DFT results

formula	space group	functional	electron-phonon coupling constant λ
BiRh6SbAs3	P-6m2, No. 187	linear response in PBEsol	0.45
Ga2KGe2	I4/mmm, No. 139	linear response in PBEsol	0.45
Rh2RuTa	P4/mmm, No. 123	linear response in PBEsol	0.41
RhLaGe2	Cmcm, No. 63	linear response in PBEsol	0.56
AlB2-type BeB2	-	linear response in PBEsol	1.00
Ti3C2As	P63/mmc, No. 194	linear response in PBEsol	0.66
InMg2	P-62m, No. 189	linear response in PBEsol	0.43
L12 Al3Y	-	linear response in r2SCAN	0.25
CaYSi4	I-4m2	linear response in r2SCAN	0.56
Sr3Li4Sb4	Immm, No. 71	linear response in PBEsol	0.19
PdAu2	Cmcm	linear response in PBEsol	0.08
half-Heusler MgPtSb	F-43m	linear response in PBEsol	0.39
SnSr4Si3	Pmm2, No. 25	linear response in PBEsol	0.23
Ni6SbTe2	I4mm, No. 107	linear response in PBEsol	0.27
BiPtS	P213	linear response in PBEsol	0.58
Ta2Nb	Cmme	linear response in PBEsol	1.06
Pb2AuPd	P-3m1, No. 164	linear response in PBEsol	0.58
LuPd2CdSb2	P-4m2	linear response in PBEsol	0.24
ZnRh3Ac2	R-3m, No. 166	linear response in PBEsol	0.42
TlAs	R-3m, No. 166	linear response in PBEsol	0.97
AlPd2Si	Fm-3m, No. 225	linear response in PBEsol	0.71
Ba2Cd	I4/mmm	linear response in PBEsol	0.44
ThBiSb	P4/nmm	linear response in PBEsol	0.27
YThH6	Pm-3	linear response in PBEsol	0.33
PdRe3	P63/mmc, No. 194	linear response in r2SCAN	0.27
Tc2LiB2	P4/mbm, No. 127	linear response in PBEsol	0.28
AcRuH3	Pm-3m	linear response in PBEsol	0.60
Pb6HgCa	Fm-3m, No. 225	linear response in PBEsol	0.77
Be2Cu	Fd-3m, No. 227	linear response in PBEsol	0.17
InPo	Fm-3m, No. 225	linear response in PBEsol	0.68
CaBN	Cmcm, No. 63	linear response in PBEsol	0.37
GaZnPt2	P4/mmm, No. 123	linear response in r2SCAN	0.48